Computed values

| Formula | Symmetry | Case | Method | Remark | Result |
|---|---|---|---|---|---|
| LiAgIn2Se4 | I-4 | - | PBEsol | - | density 5.171 g/cm³; mean distance to the nearest neighbour 2.556 Å; lattice constant a 6.011 Å; lattice constant c 11.74 Å; mean distance from the Se site to its 4 nearest neighbours 2.583 Å |
| AlGa5Se6 | - | sheet, -0.75% biaxial strain in its plane | PBE | doubtful | electron affinity 3.70 eV |
| NbTi₃ | I4/mmm | - | PBE | - | density of states within about 0.2 eV of the Fermi level 1.674 states/eV per atom; mean Fermi velocity 2.284 10⁵ m/s; energy relative to the Pm-3m structure -1.69 meV/atom |
| B₂C₂Cd₃Ge₃ | P-6m2 | - | r²SCAN | - | density of states within about 0.2 eV of the Fermi level 0.321 states/eV per atom |
| MgO₃Si | C2/m | - | MACE-MPA-0 (machine-learned potential) | - | lowest optical phonon at the zone centre (negative if imaginary) 163.4 cm⁻¹ |
| CaIr₆Si₄Zr | P6/mmm | - | MACE-MPA-0 (machine-learned potential) | - | lowest optical phonon at the zone centre (negative if imaginary) -107.2 cm⁻¹ |
| cubic perovskite CsI₃Sn | - | - | B3PW91 | - | computed band gap 1.14 eV |
| Cd6S2SeTe3 | Cm | +2% biaxial strain in the (001) plane | LDA | - | lattice constant a 16.40 Å; lattice constant b 4.428 Å; lattice constant c 10.07 Å; density 5.673 g/cm³; mean distance to the nearest neighbour 2.607 Å; shortest distance from S to its first shell of neighbours 2.510 Å |